An O atom (of a hydroxyl; neighbours Zn at 2.03 Å (which has 4 O), Zn at 2.07 Å (5 O), In at 2.35 Å (6 O); H at 0.970 Å; 0.97 Å from the defect) at interstitial H (charge +1; as a hydroxyl; nearest metals In at 2.5 Å, Zn at 2.5 Å, Zn at 2.5 Å, Ga at 2.8 Å and Zn at 3.1 Å) in a-InGaZnO4 was studied in r2SCAN with half a core hole (remark: such values missed their lab check; a learned potential made the glass), where its oxygen K-edge absorption threshold shift ΔE relative to the same atom in the absence of the defect equals 2.55 eV and its O K-edge XAS spectral centroid relative to that of the same atom in the absence of the defect equals 1.29 eV. Within r2SCAN with a full core hole, an O atom (neighbours Ga at 1.80 Å (which has 4 O), Ga at 1.86 Å (6 O), Ga at 2.33 Å (5 O); 3.69 Å from the defect) at an O vacancy (charge 0; the missing O was bonded to 3 Ga; nearest metals Ga at 1.3 Å, Ga at 1.4 Å, Ga at 3.0 Å, Ga at 3.2 Å and Ga at 3.5 Å) in a-GaZnO (Ga:Zn = 5:1) (remark: such values missed their lab check; a learned potential made the glass; includes a lasting rearrangement of the glass) is found to have an oxygen K-edge absorption threshold shift ΔE relative to the same atom in the absence of the defect of -0.41 eV and an O K-edge XAS spectral centroid relative to that of the same atom in the absence of the defect of -0.04 eV. An O atom (of a hydroxyl; neighbours Zn at 2.05 Å (which has 4 O), Zn at 2.10 Å (5 O), In at 2.30 Å (6 O); H at 0.969 Å; 0.97 Å from the defect) at interstitial H (charge +1; as a hydroxyl; nearest metals Zn at 2.4 Å, Zn at 2.5 Å, Zn at 2.6 Å, Zn at 2.7 Å and In at 2.7 Å) in a-InZnO (In:Zn = 1:2) was studied in r2SCAN with a full core hole (remark: such values missed their lab check; a learned potential made the glass), where its oxygen K-edge absorption threshold shift ΔE relative to the same atom in the absence of the defect equals 1.84 eV and its O K-edge XAS spectral centroid relative to that of the same atom in the absence of the defect equals 0.91 eV. An O atom (neighbours Ga at 1.86 Å (which has 4 O), In at 2.05 Å (4 O), In at 2.37 Å (6 O); 2.42 Å from the defect) at an O vacancy (charge 0; the missing O was bonded to 2 In and 1 Ga; nearest metals In at 1.6 Å, Ga at 1.6 Å, In at 2.3 Å, In at 3.2 Å and Ga at 3.5 Å) in a-InGaO (In:Ga = 3:1) was studied in r2SCAN with a full core hole (remark: such values missed their lab check; a learned potential made the glass), where its oxygen K-edge absorption threshold shift ΔE relative to the same atom in the absence of the defect equals -0.62 eV and its O K-edge XAS spectral centroid relative to that of the same atom in the absence of the defect equals -0.04 eV.